Simulation summary

Crystal; System; Theory; Remark; Result
OH-terminated α-cristobalite SiO2(101) with 4.9 OH nm⁻² as single silanols; "reaction O-H* + O-AlMe2* → (O)2AlMe* + CH4 (later ligand exchange; following O-H* + AlMe3 → O-AlMe2* + CH4; the grafted Al is bonded to one O and one OH of the surface), in-plane supercell area of 1.63 nm²"; transition-state theory on r2SCAN+rVV10; this method missed its lab check on barriers; "base-10 logarithm of the rate constant in s⁻¹ for crossing the activation barrier at 100 °C 7.0; base-10 logarithm of the rate constant in s⁻¹ for crossing the activation barrier at 200 °C 8.4; base-10 logarithm of the rate constant in s⁻¹ for crossing the activation barrier at 300 °C 9.3; base-10 logarithm of the rate constant in s⁻¹ for crossing the activation barrier at 400 °C 9.9"
otherwise H-passivated Si(001)-2×1 surface; reaction GeH3CH3(g) → GeH2CH3* + H* (dissociative adsorption) at neighbouring atoms of two dimers in one row (bare Si and bare Si), A = 2.36 nm² per surface cell; transition-state theory on r2SCAN+rVV10; this method missed its lab check on barriers; "log k (base 10, s⁻¹) referenced to the adsorbed state, T = 800 °C 11.7; log k (base 10, s⁻¹) referenced to the adsorbed state, T = 1000 °C 11.7"